ZrNiPd2 [P4/mmm] by DFT (r2SCAN) -> Vzz(Zr) 0.19 ×10²¹ V/m², electric field gradient asymmetry η at the zirconium nucleus 0.00, Zr quadrupolar coupling magnitude 0.819 MHz, highest Zr NQR frequency 0.246 MHz, Vzz(Ni) -3.91 ×10²¹ V/m², electric field gradient asymmetry η at the nickel nucleus 0.00